DFT results

crystal; space group; method; refractive index; birefringence
orthorhombic SrTa2O6 (strontium metatantalate); Pbam; r2SCAN, of the electrons alone, at long wavelengths; 2.091; 0.207
orthorhombic Rb2WO4 (rubidium tungstate); Fddd; r2SCAN, of the electrons alone, at long wavelengths; 1.554; 0.016
Fr2YAcS4; R-3m; r2SCAN, of the electrons alone, at long wavelengths; 2.116; 0.101
monoclinic CsVB2O6; Cc; r2SCAN, of the electrons alone, at long wavelengths; 1.799; 0.313